Calculations on NbAg (space group #221) with PET-OMAD-S (machine-learned potential) yield a ΔE_mix vs. Im-3m Nb and Im-3m Ag of 509.9 meV per atom.